First-principles data

## Au3GaBi2 (Imm2)
r2SCAN meta-GGA results
states at the Fermi level: 0.38 per eV per atom

## CaPd₂Zn₂ (No. 139)
r2SCAN meta-GGA results
states at the Fermi level: 0.32 per eV per atom

## Dy₃Os (No. 62)
r2SCAN meta-GGA results
states at the Fermi level: 0.63 per eV per atom

## Sc₄Zr₅ (No. 139)
r2SCAN meta-GGA results
states at the Fermi level: 1.35 per eV per atom

## LaNi₃In₆ (No. 59)
r2SCAN meta-GGA results
states at the Fermi level: 0.42 per eV per atom

## LaYMn₂Si₄ (No. 6)
r2SCAN meta-GGA results
states at the Fermi level: 0.43 per eV per atom

## TaRuPdPt (No. 47)
r2SCAN meta-GGA results
states at the Fermi level: 0.67 per eV per atom

## Pu₂MnSi₂ (No. 12)
r2SCAN meta-GGA results
states at the Fermi level: 0.78 per eV per atom

## ScTa₂Ru (No. 71)
r2SCAN meta-GGA results
states at the Fermi level: 0.70 per eV per atom

## Sc5As2Se2 (Cmce)
r2SCAN meta-GGA results
states at the Fermi level: 0.59 per eV per atom

## InVBr₄ (No. 12)
r2SCAN+U+rVV10 results
states at the Fermi level: 0.080 per eV per atom

## Y₂MgPd₃Ge₄ (No. 115)
r2SCAN meta-GGA results
states at the Fermi level: 0.32 per eV per atom

## La₂Pd₃AuSn₄ (No. 115)
r2SCAN meta-GGA results
states at the Fermi level: 0.45 per eV per atom

## ZrSe₅ (No. 63)
r2SCAN+rVV10 results
states at the Fermi level: 0.009 per eV per atom

## SrMgPdGa₂ (No. 44)
r2SCAN meta-GGA results
states at the Fermi level: 0.51 per eV per atom

## Mg8CoGa2 (C2/m)
r2SCAN meta-GGA results
states at the Fermi level: 0.35 per eV per atom